First-principles data

Formula  Symmetry  System  Functional  Remark  Result
trigonal CrMo2O8  P-3m1, trigonal  -  HSE12s  -  total magnetic moment per atom 0.18 μ_B/atom
tetragonal Cr5Ir  P4/mmm, tetragonal  -1.5% equibiaxial strain in (001)  PBEsol  doubtful  max. atomic spin moment ms 0.221 Bohr magnetons
orthorhombic IrCoRhAl4  Amm2, orthorhombic  +2% (001) biaxial strain, out-of-plane dimension fixed  HSE06  -  density of states within about 0.2 eV of the Fermi energy 0.296 states/eV per atom; energy difference ΔE with respect to the unstrained lattice 14.26 meV per atom; mean biaxial stress (tension positive) 7.663 GPa
Mg4Pt2PdAg  R-3m  -  LDA  -  density of states within about 0.2 eV of the Fermi energy 0.323 states/eV per atom